Fe<sub>5</sub>Ga<sub>2</sub>Si (space group I4/mmm), (100) surface plane
functional: RPBE
COOH adsorption energy (RPBE): -0.88 eV
HCOO adsorption energy (RPBE): -1.57 eV
difference in adsorption energies ΔΔE_ads(COOH − HCOO) at the RPBE level: 0.69 eV

NiP2 (space group Pnnm), (101) surface, slab: large
functional: RPBE
COOH adsorption energy (RPBE): -0.26 eV
HCOO adsorption energy (RPBE): -0.33 eV
difference in adsorption energies ΔΔE_ads(COOH − HCOO) at the RPBE level: 0.07 eV